* ZrMoC2 (P4/mmm), -1.5% biaxial strain in the (001) plane: DFT (LDA) DOS near E_F (about ±0.2 eV) 0.424 states/eV per atom, average Fermi velocity 6.218 10⁵ m/s